DFT results

Within GGA-PBEsol, ordered Ga0.75Al0.25P0.25As0.75 (space group Pmm2, no. 25) (+1.5% isotropic strain within the (001) plane) is found to have a lowest zone-center optical phonon frequency (negative if imaginary) of 67.94 1/cm. As2 Bi3 Ga2 In3 (space group R3m, no. 160) was studied in r²SCAN+SOC, where its mean atomic volume equals 32.0 A^3/atom. Within DFT-LDA, Al4 Cd1 P4 Se1 (space group R3m, no. 160) (remark: doubtful: it includes the strain energy of another functional's geometry) is found to have a heat of formation of -0.56 eV/atom. Ni1 Si4 Ta1 (space group R-3m, no. 166) was studied in DFT-LDA, where its mean density of states in a window of roughly ±0.2 eV centred on EF equals 0.430 states/eV per atom. Within HISS, S5 Ta2 (space group Cmmm, no. 65) is found to have a computed energy band gap of 0.00 eV. Within r²SCAN+SOC, InGa4As2Sb3 (space group Imm2) (remark: doubtful: it includes the strain energy of another functional's geometry) is found to have a heat of formation of -0.29 eV/atom. Within PET-MAD-S 1.6 (machine-learned potential), La1 Rh1 Sc1 (space group P4/nmm, no. 129) (remark: doubtful: it relaxed to a cell whose proportions differ from the given one's by over 8%) is found to have a heat of formation of -0.67 eV/atom. Within GGA-PBEsol, Ba5 Ga1 (space group P4/mmm, no. 123) is found to have a mean density of states in a window of roughly ±0.2 eV centred on EF of 1.464 states/eV per atom, a Hill-averaged shear modulus GH of 7.22 GPa, an E_Hill of 17.75 GPa, a second-order elastic constant C11 of 29.46 GPa, a second-order elastic constant C12 of 3.05 GPa and a second-order elastic constant C13 of 5.65 GPa.